Computed values

Calculations on the (100) CsCNS surface (space group Pnma) (t_film = 11.9 Å) with r2SCAN yield an electron affinity χ of 0.91 eV. Calculations on a Cuᵢ× center in Ge₂PbC₃ (space group P3m1) (24-atom supercell) with LDA yield an electronic density of states near the Fermi level (within about 0.4 eV) of 0.226 states/eV per atom. With PBEsol+D3(BJ), we obtain for a neutral Li interstitial in rock-salt CaSe (space group Fm-3m) (32-atom cell, Se-rich) (remark: doubtful: it includes the strain energy of another functional's geometry) an energy of formation of 0.60 eV. Calculations on the (100) surface of Co2HfSi2 (space group I4/mmm) (5.5 Å film) with PBE yield an electronic density of states near the Fermi level (within about 0.2 eV) of 1.050 states/eV per atom. With PBEsol, we obtain for a two-dimensional crystal of rhombohedral boron nitride (3-layer slab) an electron effective mass m* of 0.49 m_e. With HSE06@PBE, we obtain for the (100) hafnium dioxide surface (space group Pca2₁) (t_film = 5.3 Å) an IP of 8.51 eV. Calculations on a v_Cs× center in CsAgF₃ (space group I4/mcm) (30-atom supercell) with r2SCAN yield an average outward relaxation of the first-neighbor shell around the defect of 0.029 Å and a greatest distance moved by any host atom of 0.099 Å. Calculations on the (010) CoNiSi₂ surface (space group Pmn2₁) (t_film = 15.5 Å) with PBEsol yield an electronic density of states near the Fermi level (within about 0.2 eV) of 0.570 states/eV per atom.